Relaxed structures from a DFT study of an O vacancy near the interface of amorphous HfO2 on amorphous SiO2 (model 2)

They can include metastable forms and reference structures, such as a clean host or a free molecule. Learned potentials proposed many of the starting structures, and made any amorphous part.

A reaction's end (FHHf40O149Si35), relaxed in r2SCAN:
226
Lattice="11 0 0 0 11 0 0 0 24.807" pbc="T T T"
O 3.117 1.666 -0.001
Hf 7.727 1.768 0.308
O 4.966 9.371 0.431
O 7.252 8.011 0.497
O 2.433 9.891 0.456
Hf 1.399 0.727 0.671
O 0.748 7.679 0.701
O 8.719 3.331 1.047
Hf 6.637 4.496 1.103
O 5.319 6.157 1.165
Hf 8.61 9.267 1.304
O 4.528 3.836 1.446
Hf 10.527 4.205 1.509
Hf 4.512 1.857 1.613
O 0.29 2.217 1.63
O 8.233 0.23 1.716
Hf 3.365 5.542 1.656
Hf 5.406 8.031 1.836
O 6.519 2.287 1.988
O 3.375 7.755 1.964
O 1.547 4.499 2.179
Hf 1.551 8.704 2.162
O 0.65 10.664 2.232
O 9.9 8.531 2.512
O 2.742 1.252 2.58
O 7.394 5.294 2.66
O 6.837 9.233 2.831
O 5.111 0.322 2.891
O 10.237 5.503 3.02
Hf 7.067 0.384 3.357
Hf 0.671 1.402 3.53
O 1.157 7.258 3.584
O 3.254 5.667 3.695
O 5.413 7.227 3.914
Hf 1.252 5.181 4.046
Hf 10.122 7.322 4.053
O 2.286 9.661 4.157
Hf 3.612 0.215 4.306
O 0.006 3.218 4.355
Hf 7.19 5.56 4.549
O 7.566 1.805 4.676
O 10.206 0.784 4.771
O 8.248 7.332 4.82
O 7.895 10.167 4.912
O 1.982 1.358 5.045
O 4.462 1.924 5.048
O 5.511 4.466 4.979
Hf 6.468 8.629 5.009
O 4.983 10.025 5.233
O 10.728 8.912 5.276
O 8.122 4.098 5.39
Hf 4.261 6.045 5.425
O 10.989 6.011 5.524
Hf 9.446 2.622 5.65
O 2.4 4.562 5.689
Hf 6.188 2.717 5.937
Hf 1.665 8.99 5.97
O 6.275 6.689 6.135
Hf 9.482 10.386 6.124
Hf 2.921 2.76 6.227
O 3.071 7.536 6.212
O 2.823 10.453 6.833
O 6.047 0.945 7.013
O 6.34 8.943 7.033
O 8.922 1.107 7.096
O 4.567 3.209 7.224
O 10.017 3.838 7.212
Hf 0.12 5.57 7.432
O 8.914 8.986 7.537
O 0.344 10.128 7.487
Hf 4.875 10.296 7.503
O 4.406 5.757 7.624
O 7.173 3.289 7.726
Hf 7.498 7.392 7.744
O 1.902 2.225 7.824
O 1.029 7.58 7.755
O 9.458 6.55 8.075
O 1.868 5.091 8.315
Hf 2.99 6.901 8.356
Hf 1.731 0.229 8.641
Hf 7.313 1.261 8.667
Hf 10.478 8.568 8.747
Hf 5.356 4.238 8.773
O 7.073 5.579 8.773
O 3.947 8.708 8.792
Hf 8.748 4.298 8.931
O 3.68 0.598 9.009
O 6.115 10.604 9.073
O 10.737 4.585 9.499
O 7.178 8.101 9.519
O 0.391 1.529 9.594
Hf 1.544 3.378 9.574
O 5.877 2.385 9.67
O 8.776 2.458 9.662
O 3.61 3.655 9.876
O 1.739 9.693 10.102
O 10.235 9.992 10.189
O 8.051 0.157 10.342
O 5.22 5.471 10.428
O 2.941 6.87 10.417
O 10.801 7.436 10.438
Hf 4.428 1.501 10.723
Hf 9.833 1.008 10.789
O 8.682 5.413 10.791
Hf 3.533 8.82 10.832
Hf 6.581 9.655 10.774
Hf 6.879 6.515 10.949
O 2.38 2.034 11.168
O 1.537 4.643 11.222
O 4.622 10.469 11.173
O 5.354 8.059 11.3
Hf 10.667 5.488 11.39
Hf 3.521 5.126 11.553
Hf 0.28 9.054 11.747
O 7.968 8.098 11.839
O 10.035 3.345 11.892
O 0.411 0.464 12.147
O 5.94 1.344 12.125
Si 1.718 1.367 12.518
O 4.779 3.891 12.612
O 8.628 1.359 12.678
O 6.472 5.899 12.801
O 0.421 7.104 12.78
O 2.112 9.248 12.762
H 2.932 0.641 12.892
O 7.23 10.169 12.864
Si 7.092 0.808 13.041
Si 8.989 2.948 13.047
O 9.823 9.462 13.036
O 7.528 3.583 13.089
Si 8.328 8.917 13.162
Si 6.129 4.431 13.343
O 2.824 6.007 13.254
O 1.342 2.456 13.67
O 0.376 4.903 13.674
Si 1.354 6.24 13.831
Si 2.22 9.55 14.368
O 9.804 2.987 14.454
Si 0.358 3.461 14.46
O 6.868 1.062 14.604
O 8.013 8.186 14.551
F 2.277 0.069 14.805
O 3.593 8.845 14.786
O 5.959 4.377 14.961
O 0.924 9.118 15.231
O 1.351 6.658 15.41
O 8.187 5.698 15.547
O 5.876 9.833 15.674
Si 6.061 0.421 15.836
Si 8.438 7.286 15.827
O 4.581 1.068 15.988
O 0.837 3.789 15.957
Si 4.605 8.89 16.03
Si 7.041 4.68 16.118
O 9.983 7.54 16.117
Si 0.546 7.855 16.176
O 5.113 7.399 16.31
O 7.654 3.31 16.718
O 2.639 2.387 17.095
O 7.566 7.691 17.137
O 6.898 0.81 17.164
O 3.83 9.435 17.329
Si 4.086 1.782 17.366
Si 1.374 3.321 17.4
O 6.328 5.39 17.389
Si 6.141 6.975 17.489
Si 6.843 2.339 17.727
O 0.888 8.129 17.738
O 5.276 2.801 17.784
O 0.133 2.589 18.164
O 1.908 4.488 18.414
O 3.962 0.732 18.588
Si 3.598 10.181 18.741
O 5.548 7.383 18.902
Si 0.812 9.01 19.118
O 2.066 10.007 19.147
O 7.487 2.332 19.18
O 10.535 10.006 19.236
O 9.596 4.301 19.53
Si 10.582 3 19.638
O 4.521 9.572 19.902
Si 2.057 4.381 20.042
O 8.159 10.884 20.118
Si 5.195 8.164 20.257
Si 8.16 1.475 20.357
O 9.747 1.848 20.381
O 0.813 8.091 20.448
O 0.894 3.35 20.533
O 3.507 3.846 20.511
O 7.838 6.175 20.503
O 9.03 8.432 20.49
Si 9.462 9.971 20.451
O 1.828 5.796 20.738
Si 9.059 5.15 20.806
O 6.533 8.46 21.084
O 4.248 7.233 21.16
O 10.283 6.043 21.304
Si 7.893 7.622 21.251
Si 0.709 6.768 21.37
O 5.942 4.104 21.6
O 7.35 1.879 21.692
Si 4.362 3.926 21.884
O 10.031 10.367 21.909
O 8.553 4.162 21.984
Si 7.187 3.37 22.331
O 4.21 2.446 22.593
O 3.906 5.236 22.749
Si 4.287 6.841 22.734
O 8.222 7.497 22.834
O 0.947 7.036 22.933
O 3.881 10.724 23.2
O 5.771 6.948 23.334
O 3.467 8.056 23.479
Si 9.967 10.816 23.459
Si 4.233 1.241 23.658
O 8.827 0.925 23.755
O 0.388 0.471 23.859
O 6.886 3.219 23.916
Si 7.231 6.988 24.009
Si 3.687 9.462 24.275
Si 0.971 6.468 24.463
O 9.606 9.601 24.48
O 7.643 5.58 24.599
O 5.524 1.19 24.678
O 10.872 5.288 24.741
O 2.425 5.837 24.785

A reaction's end (FHHf40O149Si35), relaxed in r2SCAN:
226
Lattice="11 0 0 0 11 0 0 0 24.807" pbc="T T T"
O 3.122 1.666 0.008
Hf 7.722 1.76 0.323
O 4.964 9.368 0.421
O 2.434 9.885 0.448
O 7.255 8.031 0.472
Hf 1.405 0.718 0.666
O 0.734 7.681 0.703
O 8.722 3.331 1.035
Hf 6.64 4.512 1.07
O 5.321 6.161 1.129
Hf 8.618 9.262 1.302
O 4.541 3.836 1.421
Hf 10.536 4.197 1.466
Hf 4.519 1.856 1.621
O 0.289 2.203 1.623
Hf 3.363 5.54 1.614
O 8.235 0.218 1.727
Hf 5.406 8.025 1.82
O 3.376 7.744 1.949
O 6.523 2.265 2.006
O 1.556 4.482 2.139
Hf 1.554 8.69 2.158
O 0.657 10.648 2.228
O 9.893 8.512 2.516
O 2.747 1.243 2.583
O 7.386 5.269 2.659
O 6.835 9.21 2.829
O 5.109 0.296 2.884
O 10.245 5.472 2.99
Hf 7.062 0.356 3.362
Hf 0.671 1.379 3.525
O 1.157 7.227 3.569
O 3.265 5.643 3.658
O 5.417 7.19 3.9
Hf 1.264 5.149 4.011
Hf 10.12 7.288 4.037
O 2.297 9.621 4.154
Hf 3.618 0.178 4.299
O 0.022 3.187 4.36
Hf 7.186 5.512 4.552
O 7.551 1.767 4.695
O 10.203 0.748 4.759
O 8.248 7.282 4.816
O 7.899 10.128 4.907
O 1.984 1.302 5.04
O 5.508 4.411 5.001
Hf 6.471 8.588 4.997
O 4.462 1.878 5.065
O 4.991 9.991 5.23
O 10.735 8.869 5.266
O 8.125 4.059 5.409
Hf 4.254 5.994 5.406
O 10.986 5.958 5.49
O 2.43 4.517 5.639
Hf 9.451 2.577 5.65
Hf 6.182 2.661 5.962
Hf 1.671 8.952 5.962
O 6.26 6.652 6.129
Hf 9.484 10.349 6.121
Hf 2.907 2.712 6.217
O 3.069 7.485 6.197
O 2.84 10.399 6.851
O 6.053 0.897 7.047
O 6.358 8.911 7.025
O 8.93 1.068 7.091
O 10.034 3.779 7.21
O 4.533 3.121 7.269
Hf 0.097 5.539 7.391
O 8.934 8.924 7.531
O 0.342 10.101 7.466
Hf 4.892 10.237 7.516
O 4.398 5.676 7.633
Hf 7.489 7.34 7.739
O 1.016 7.517 7.731
O 1.835 2.146 7.776
O 7.159 3.249 7.754
O 9.411 6.45 8.037
O 1.869 5.003 8.239
Hf 3.002 6.848 8.333
Hf 1.745 0.172 8.653
Hf 7.31 1.227 8.722
Hf 10.507 8.553 8.738
Hf 5.354 4.124 8.813
O 7.024 5.523 8.791
O 3.964 8.627 8.77
Hf 8.74 4.27 8.923
O 3.641 0.522 9.094
O 6.111 10.558 9.104
Hf 1.521 3.388 9.482
O 10.738 4.583 9.478
O 7.17 8.052 9.507
O 8.863 2.404 9.643
O 5.892 2.336 9.72
O 0.594 1.514 9.802
O 3.509 3.387 10.033
O 1.695 9.528 10.013
O 10.244 9.978 10.186
O 8.066 0.125 10.374
O 2.941 6.745 10.386
O 10.767 7.389 10.403
O 5.182 5.314 10.47
Hf 9.871 0.962 10.835
Hf 4.419 1.365 10.847
O 8.671 5.361 10.767
Hf 3.517 8.707 10.83
Hf 6.582 9.598 10.796
Hf 6.837 6.452 10.919
O 1.513 4.486 11.242
O 4.636 10.332 11.225
O 5.347 7.952 11.26
Hf 10.65 5.398 11.385
Hf 3.485 5.011 11.615
Hf 0.274 8.947 11.709
O 7.948 8.071 11.804
O 10.049 3.362 11.933
O 2.777 1.463 12.02
O 5.992 1.257 12.119
O 0.353 0.312 12.239
O 2.162 9.026 12.611
O 8.679 1.346 12.683
O 4.773 3.905 12.737
O 0.35 6.972 12.743
O 6.52 5.888 12.797
O 7.268 10.145 12.889
O 7.503 3.537 12.971
Si 7.147 0.782 13.062
Si 1.645 0.946 13.061
Si 8.98 2.954 13.06
O 9.831 9.319 13.085
O 2.812 6.023 13.236
Si 8.299 8.845 13.154
Si 6.174 4.43 13.36
O 0.515 4.796 13.785
Si 1.343 6.226 13.836
O 1.165 2.185 14.027
Si 2.247 9.878 14.068
H 9.944 10.413 14.428
O 9.697 3.091 14.502
O 7.901 8.125 14.513
O 6.896 1.162 14.592
Si 0.292 3.409 14.621
O 3.675 9.405 14.67
O 6.154 4.381 14.979
O 1.078 9.401 15.132
F 9.592 10.948 15.122
O 1.308 6.864 15.334
O 8.344 5.8 15.682
Si 8.473 7.421 15.849
O 5.958 9.991 15.778
Si 6.132 0.58 15.875
O 4.632 1.207 16.027
O 9.992 7.895 16.012
Si 4.583 9.157 15.976
O 0.69 3.8 16.129
Si 0.584 8.14 16.059
Si 7.142 4.806 16.174
O 5.031 7.626 16.199
O 7.734 3.506 16.923
O 2.672 2.5 17.106
O 7.527 7.834 17.105
O 6.968 0.995 17.187
O 6.243 5.571 17.275
O 3.78 9.614 17.297
Si 4.123 1.907 17.411
Si 6.061 7.155 17.371
Si 1.354 3.324 17.509
O 0.918 8.347 17.637
Si 6.879 2.483 17.829
O 5.305 2.927 17.853
O 0.208 2.497 18.322
O 1.854 4.51 18.512
O 3.975 0.852 18.627
Si 3.59 10.298 18.749
O 5.46 7.502 18.802
Si 0.821 9.107 19.085
O 2.067 10.113 19.192
O 7.476 2.391 19.299
O 10.531 10.078 19.252
O 9.63 4.273 19.575
Si 10.611 2.975 19.755
O 4.519 9.655 19.891
Si 2.044 4.406 20.131
Si 5.175 8.226 20.201
O 8.143 10.91 20.16
Si 8.155 1.492 20.439
O 0.82 8.1 20.359
O 9.031 8.447 20.443
O 9.745 1.848 20.5
O 3.51 3.864 20.54
O 7.845 6.172 20.477
Si 9.453 9.99 20.454
O 0.896 3.377 20.668
Si 9.069 5.159 20.814
O 1.844 5.828 20.817
O 6.536 8.469 21.008
O 4.251 7.278 21.119
Si 7.891 7.633 21.2
O 10.282 6.083 21.286
Si 0.7 6.827 21.355
O 5.955 4.123 21.619
O 7.348 1.887 21.779
Si 4.376 3.95 21.902
O 10.021 10.34 21.926
O 8.556 4.192 22.011
Si 7.194 3.398 22.369
O 4.219 2.474 22.618
O 3.929 5.276 22.743
Si 4.298 6.882 22.692
O 8.217 7.528 22.789
O 0.905 7.121 22.924
O 3.885 10.741 23.198
O 5.778 7 23.299
O 3.463 8.077 23.448
Si 9.976 10.804 23.47
Si 4.239 1.254 23.664
O 8.833 0.906 23.787
O 0.397 0.469 23.851
O 6.878 3.245 23.953
Si 7.236 7.02 23.973
Si 3.687 9.471 24.262
Si 0.954 6.495 24.435
O 9.634 9.588 24.494
O 7.641 5.612 24.572
O 5.53 1.193 24.684
O 10.866 5.3 24.704
O 2.408 5.859 24.752

A reaction's end (FHHf40O149Si35), relaxed in r2SCAN:
226
Lattice="11 0 0 0 11 0 0 0 24.807" pbc="T T T"
O 3.119 1.669 0.002
Hf 7.712 1.775 0.298
O 4.967 9.389 0.442
O 2.43 9.889 0.443
O 7.243 8.022 0.5
Hf 1.404 0.728 0.673
O 0.747 7.672 0.675
O 8.709 3.333 1.043
Hf 6.639 4.494 1.115
O 5.325 6.158 1.161
Hf 8.609 9.281 1.281
O 4.529 3.834 1.442
Hf 10.526 4.199 1.473
Hf 4.51 1.855 1.617
O 0.282 2.209 1.625
Hf 3.367 5.542 1.634
O 8.224 0.233 1.708
Hf 5.401 8.031 1.835
O 3.369 7.751 1.947
O 6.515 2.282 1.992
O 1.548 4.49 2.148
Hf 1.544 8.694 2.139
O 0.645 10.652 2.223
O 9.891 8.53 2.487
O 2.738 1.242 2.58
O 7.368 5.25 2.706
O 6.828 9.23 2.833
O 5.107 0.321 2.902
O 10.231 5.497 2.978
Hf 7.064 0.381 3.355
Hf 0.652 1.384 3.527
O 1.141 7.245 3.554
O 3.249 5.665 3.673
O 5.399 7.216 3.909
Hf 1.245 5.171 4.008
Hf 10.107 7.317 4.023
O 2.282 9.646 4.155
Hf 3.605 0.202 4.312
O 10.993 3.198 4.34
Hf 7.179 5.531 4.592
O 7.528 1.796 4.689
O 10.197 0.756 4.781
O 8.237 7.309 4.814
O 7.897 10.154 4.901
O 1.967 1.336 5.036
O 5.489 4.446 5.023
Hf 6.469 8.614 4.991
O 4.442 1.916 5.059
O 4.977 10.002 5.238
O 10.723 8.896 5.263
O 8.112 4.075 5.449
Hf 4.234 6.032 5.419
O 10.958 5.988 5.472
O 2.394 4.551 5.65
Hf 9.446 2.589 5.659
Hf 6.161 2.69 5.962
Hf 1.655 9 5.966
O 6.237 6.689 6.143
Hf 9.463 10.356 6.138
Hf 2.889 2.749 6.211
O 3.033 7.517 6.204
O 2.841 10.459 6.831
O 6.018 0.934 7.044
O 6.401 8.962 7.013
O 8.887 1.075 7.091
O 10.081 3.755 7.208
O 4.503 3.148 7.277
Hf 0.06 5.564 7.367
O 0.35 10.185 7.452
Hf 4.89 10.256 7.5
O 4.358 5.705 7.641
O 8.997 8.906 7.578
Hf 7.48 7.364 7.748
O 0.968 7.552 7.748
O 1.824 2.197 7.78
O 7.11 3.292 7.763
O 9.287 6.312 7.947
O 1.832 5.047 8.239
Hf 2.956 6.874 8.338
Hf 1.736 0.265 8.636
Hf 7.275 1.268 8.717
O 3.939 8.66 8.742
Hf 5.312 4.153 8.826
O 6.945 5.558 8.815
Hf 10.573 8.698 8.82
Hf 8.69 4.351 8.898
O 3.628 0.538 9.108
O 6.123 10.564 9.076
Hf 1.45 3.457 9.486
O 10.682 4.667 9.485
O 7.167 8.066 9.516
O 8.832 2.452 9.589
O 5.85 2.361 9.736
O 0.568 1.59 9.806
O 1.638 9.564 9.986
O 3.434 3.403 10.084
O 10.22 10.105 10.23
O 8.005 0.204 10.406
O 2.915 6.793 10.396
O 10.697 7.487 10.438
O 5.131 5.312 10.506
Hf 9.793 1.092 10.836
O 8.62 5.411 10.761
Hf 3.505 8.767 10.788
Hf 6.59 9.607 10.779
Hf 4.398 1.386 10.866
Hf 6.78 6.474 10.938
O 1.424 4.562 11.239
O 5.309 7.979 11.238
O 4.667 10.362 11.201
Hf 10.586 5.527 11.379
Hf 3.425 5.022 11.632
O 7.919 8.07 11.825
Hf 0.273 9.114 11.796
O 9.905 3.372 11.899
O 2.773 1.41 12.053
O 0.289 0.475 12.224
O 5.914 1.323 12.201
O 2.241 9.16 12.627
O 8.595 1.372 12.718
O 0.409 7.196 12.725
O 4.704 3.993 12.835
O 6.488 5.938 12.821
O 7.212 10.134 12.868
Si 1.464 1.321 12.96
Si 7.083 0.766 13.079
Si 8.88 2.983 13.07
O 7.406 3.569 13.108
O 9.781 9.405 13.071
Si 8.284 8.861 13.166
O 2.689 5.947 13.262
O 1.132 2.783 13.545
Si 6.102 4.522 13.455
O 0.123 5.091 13.706
Si 1.251 6.317 13.824
Si 2.653 9.453 14.216
H 3.486 10.642 14.228
F 1.581 0.575 14.364
O 9.654 3.093 14.498
Si 0.174 3.651 14.488
O 7.923 8.112 14.535
O 6.895 0.998 14.645
O 3.72 8.35 14.768
O 6.102 4.575 15.082
O 1.325 9.28 15.186
O 1.294 6.757 15.383
O 5.819 9.789 15.646
O 8.438 5.744 15.677
Si 6.004 0.374 15.826
Si 8.572 7.378 15.83
O 4.539 1.079 15.892
O 10.068 7.938 15.9
O 0.755 3.92 15.959
Si 4.667 8.703 16.022
Si 0.661 8.086 16.079
Si 7.244 4.736 16.211
O 5.329 7.314 16.435
O 7.694 3.265 16.722
O 2.594 2.434 16.99
O 6.8 0.785 17.176
O 7.772 7.767 17.195
Si 4.04 1.806 17.26
O 3.821 9.326 17.264
Si 1.348 3.379 17.358
O 6.646 5.417 17.559
Si 6.389 6.999 17.609
Si 6.791 2.332 17.696
O 5.23 2.828 17.69
O 0.891 8.242 17.676
O 0.11 2.642 18.124
O 3.918 0.713 18.441
O 1.923 4.504 18.394
Si 3.628 10.15 18.649
O 5.763 7.435 18.992
Si 0.832 9.044 19.098
O 7.384 2.321 19.174
O 2.126 9.985 19.159
O 10.568 10.053 19.246
O 9.552 4.342 19.505
Si 10.548 3.045 19.596
O 4.615 9.625 19.807
Si 2.051 4.389 20.022
O 8.162 10.897 20.097
Si 8.127 1.489 20.326
O 9.708 1.884 20.314
Si 5.28 8.248 20.282
O 0.809 8.084 20.398
Si 9.479 10.01 20.445
O 0.857 3.385 20.498
O 3.489 3.827 20.501
O 7.837 6.233 20.543
O 9.056 8.468 20.517
O 1.848 5.808 20.718
Si 9.046 5.183 20.802
O 4.29 7.319 21.147
O 6.57 8.554 21.187
O 10.298 6.042 21.29
Si 0.72 6.776 21.341
Si 7.919 7.677 21.298
O 5.936 4.101 21.579
O 7.358 1.887 21.689
Si 4.356 3.936 21.864
O 10.041 10.425 21.9
O 8.543 4.183 21.972
Si 7.184 3.379 22.32
O 4.202 2.466 22.599
O 3.908 5.27 22.696
Si 4.317 6.867 22.707
O 0.964 7.049 22.905
O 8.262 7.507 22.873
O 3.888 10.735 23.199
O 5.8 6.922 23.322
O 3.498 8.062 23.48
Si 9.976 10.847 23.454
Si 4.232 1.255 23.656
O 8.835 0.951 23.758
O 0.398 0.494 23.856
O 6.883 3.236 23.907
Si 7.248 6.984 24.023
Si 3.696 9.472 24.273
Si 0.978 6.465 24.431
O 9.611 9.624 24.465
O 7.67 5.591 24.639
O 5.525 1.203 24.675
O 10.883 5.28 24.702
O 2.432 5.835 24.76

A reaction's end (FHHf40O149Si35), relaxed in HSE06:
226
Lattice="11 0 0 0 11 0 0 0 24.807" pbc="T T T"
O 3.13 1.661 0.004
Hf 7.735 1.763 0.308
O 4.961 9.366 0.422
O 2.438 9.884 0.438
O 7.249 8.034 0.466
Hf 1.415 0.717 0.664
O 0.747 7.678 0.697
O 8.742 3.323 1.023
Hf 6.643 4.504 1.077
O 5.327 6.154 1.147
Hf 8.621 9.262 1.277
O 4.54 3.835 1.422
Hf 10.55 4.194 1.463
Hf 4.531 1.857 1.608
O 0.305 2.199 1.628
Hf 3.368 5.537 1.619
O 8.226 0.212 1.713
Hf 5.409 8.022 1.818
O 6.531 2.285 1.971
O 3.385 7.743 1.95
O 1.563 4.483 2.141
Hf 1.567 8.688 2.15
O 0.672 10.646 2.225
O 9.877 8.508 2.504
O 2.761 1.235 2.578
O 7.391 5.241 2.67
O 6.826 9.209 2.829
O 5.128 0.325 2.894
O 10.26 5.469 2.989
Hf 7.077 0.343 3.364
Hf 0.677 1.373 3.525
O 1.153 7.234 3.558
O 3.26 5.649 3.661
O 5.426 7.181 3.904
Hf 1.263 5.152 4.008
Hf 10.123 7.292 4.026
O 2.307 9.626 4.158
Hf 3.629 0.183 4.297
O 0.019 3.175 4.354
Hf 7.183 5.504 4.556
O 7.547 1.758 4.691
O 10.208 0.746 4.762
O 8.248 7.271 4.802
O 7.909 10.116 4.898
O 1.994 1.305 5.034
O 5.503 4.412 5.006
Hf 6.478 8.581 4.994
O 4.462 1.877 5.078
O 4.998 9.988 5.229
O 10.741 8.873 5.261
O 8.098 4.038 5.424
Hf 4.254 5.991 5.409
O 10.99 5.965 5.482
Hf 9.448 2.57 5.645
O 2.429 4.511 5.632
Hf 6.183 2.661 5.967
Hf 1.676 8.955 5.959
O 6.266 6.653 6.13
Hf 9.487 10.344 6.121
Hf 2.912 2.713 6.219
O 3.06 7.479 6.2
O 2.846 10.397 6.859
O 6.37 8.911 7.021
O 6.054 0.9 7.056
O 8.928 1.064 7.079
O 10.036 3.774 7.2
O 4.536 3.127 7.266
Hf 0.089 5.534 7.381
O 8.958 8.906 7.531
O 0.346 10.105 7.461
Hf 4.902 10.233 7.516
O 4.389 5.675 7.631
Hf 7.493 7.339 7.746
O 1.006 7.511 7.732
O 1.843 2.144 7.78
O 7.147 3.249 7.771
O 9.387 6.407 8.02
O 1.86 5.004 8.235
Hf 2.993 6.845 8.329
Hf 1.748 0.178 8.649
Hf 7.302 1.236 8.731
Hf 10.527 8.572 8.749
Hf 5.345 4.122 8.82
O 7.01 5.525 8.797
O 3.959 8.625 8.762
Hf 8.733 4.279 8.914
O 3.631 0.512 9.116
O 6.115 10.556 9.104
Hf 1.514 3.392 9.482
O 10.733 4.582 9.47
O 7.189 8.052 9.513
O 8.864 2.404 9.636
O 5.876 2.333 9.726
O 0.596 1.518 9.803
O 3.499 3.391 10.043
O 1.678 9.509 9.997
O 10.245 9.99 10.194
O 8.063 0.135 10.378
O 2.943 6.753 10.382
O 10.755 7.401 10.407
O 5.176 5.312 10.475
Hf 9.866 0.97 10.833
O 8.666 5.368 10.752
Hf 3.518 8.716 10.812
Hf 6.588 9.597 10.798
Hf 4.414 1.36 10.861
Hf 6.829 6.455 10.919
O 1.504 4.498 11.232
O 5.345 7.956 11.239
O 4.645 10.33 11.23
Hf 10.64 5.405 11.372
Hf 3.479 5.017 11.614
Hf 0.268 8.952 11.718
O 7.931 8.075 11.819
O 10.028 3.387 11.942
O 2.778 1.449 12.039
O 5.992 1.26 12.123
O 0.35 0.312 12.239
O 2.156 9.032 12.609
O 8.676 1.359 12.687
O 4.764 3.919 12.746
O 0.341 6.962 12.743
O 6.519 5.886 12.793
O 7.274 10.154 12.888
O 7.492 3.538 13.002
Si 7.147 0.79 13.063
Si 1.638 0.939 13.068
Si 8.972 2.965 13.071
O 9.824 9.318 13.09
O 2.802 6.029 13.234
Si 8.294 8.85 13.162
Si 6.163 4.439 13.368
O 0.526 4.786 13.79
Si 1.336 6.219 13.835
O 1.159 2.175 14.031
Si 2.235 9.872 14.072
O 9.702 3.092 14.505
O 7.905 8.134 14.523
H 9.949 10.409 14.469
O 6.889 1.152 14.592
Si 0.295 3.403 14.623
O 3.661 9.413 14.681
O 6.135 4.405 14.985
O 1.071 9.385 15.132
F 9.62 10.942 15.167
O 1.292 6.856 15.331
O 8.326 5.808 15.693
O 5.943 9.995 15.784
Si 6.125 0.581 15.877
Si 8.464 7.424 15.86
O 4.63 1.211 16.035
O 9.985 7.885 16.031
Si 4.571 9.163 15.983
O 0.695 3.79 16.128
Si 0.576 8.129 16.063
Si 7.123 4.817 16.18
O 5.019 7.635 16.206
O 7.713 3.515 16.921
O 2.674 2.498 17.112
O 7.513 7.839 17.108
O 6.966 1 17.181
O 6.226 5.58 17.281
O 3.776 9.619 17.305
Si 4.121 1.903 17.42
Si 6.048 7.162 17.374
Si 1.357 3.322 17.509
O 0.919 8.339 17.636
Si 6.874 2.483 17.827
O 5.301 2.918 17.867
O 0.21 2.502 18.32
O 1.857 4.507 18.509
O 3.962 0.849 18.633
O 5.453 7.51 18.803
Si 3.585 10.296 18.756
Si 0.821 9.095 19.085
O 2.067 10.097 19.2
O 10.533 10.065 19.247
O 7.486 2.387 19.288
O 9.639 4.281 19.577
Si 10.615 2.981 19.751
O 4.52 9.659 19.895
Si 2.045 4.403 20.126
Si 5.175 8.23 20.202
O 8.157 10.914 20.16
Si 8.164 1.496 20.431
O 0.816 8.088 20.356
O 9.749 1.855 20.492
O 3.507 3.861 20.539
O 7.856 6.181 20.471
O 9.032 8.457 20.463
Si 9.463 9.995 20.456
O 0.9 3.375 20.662
Si 9.073 5.165 20.812
O 1.84 5.824 20.806
O 6.537 8.466 21.005
O 4.255 7.283 21.12
Si 7.891 7.635 21.203
O 10.283 6.083 21.294
Si 0.702 6.82 21.354
O 5.95 4.115 21.618
O 7.354 1.893 21.766
Si 4.372 3.947 21.898
O 10.044 10.355 21.917
O 8.549 4.197 21.999
Si 7.194 3.398 22.359
O 4.212 2.474 22.615
O 3.929 5.277 22.731
Si 4.298 6.881 22.689
O 8.204 7.52 22.791
O 0.918 7.107 22.921
O 3.89 10.74 23.194
O 5.771 6.987 23.306
O 3.471 8.081 23.441
Si 9.986 10.808 23.461
Si 4.241 1.253 23.656
O 8.835 0.897 23.773
O 0.399 0.478 23.856
O 6.892 3.247 23.944
Si 7.229 7.013 23.976
Si 3.692 9.471 24.256
Si 0.968 6.49 24.434
O 9.644 9.589 24.478
O 7.64 5.615 24.584
O 5.532 1.198 24.67
O 10.885 5.297 24.706
O 2.421 5.859 24.755
